Within DFT-r2SCAN, BaO3Tc(310) surface in Pm-3m, cubic is found to have a surface energy of 1.51 J/m2.

The (110) surface of Ta2ReOs4GeB2 in P4/mbm was studied in DFT-r2SCAN, where its surface energy equals 2.57 J/m2.

hexagonal Si2V(21-31) surface was studied in DFT-r2SCAN, where its surface energy equals 2.22 J/m2.

The (0001) surface of Zr5Cd2PbB8 in P3m1 was studied in DFT-r2SCAN, where its surface energy equals 0.37 J/m2.

Within DFT (LDA), As4Au2La2Tb(201) surface in C2/m, monoclinic is found to have a surface energy of 0.68 J/m2.

Within DFT-r2SCAN, NNi3Sn(210) surface in Pm-3m, cubic (spin-paired calculation) is found to have a surface energy of 0.79 J/m2.

Fe4ScTi(210) surface in F-43m, cubic was studied in DFT-r2SCAN, where its surface energy equals 2.49 J/m2.

C2MoZr(10-11) surface in P63/mmc, hexagonal was studied in DFT-r2SCAN, where its surface energy equals 2.79 J/m2.

Within DFT-r2SCAN, CrB-type BTa(131) surface is found to have a surface energy of 3.62 J/m2.

Within DFT-PBEsol, AlIr2SbTa2(111) surface in I-42d, tetragonal (remark: may be polar) is found to have a surface energy of 2.34 J/m2.

Within r2SCAN+U, monoclinic O2W(10-1) surface in P21/c, monoclinic is found to have a surface energy of 1.93 J/m2.

Within DFT-r2SCAN, the (105) surface of LaIr2Ge2 in I4/mmm is found to have a surface energy of 1.24 J/m2.

C14 Laves phase Au2K(10-12) surface in P63/mmc, hexagonal was studied in DFT-r2SCAN, where its surface energy equals 0.40 J/m2.

Within DFT-r2SCAN, IrNi3S8(0001) surface in P-3m1, trigonal (spin-paired calculation) is found to have a surface energy of 0.09 J/m2.

B8ErHo(021) surface in Cmmm, orthorhombic was studied in r2SCAN+rVV10, where its surface energy equals 2.37 J/m2.

Within DFT-r2SCAN, beta-B2HfO5(11-1) surface is found to have a surface energy of 1.15 J/m2.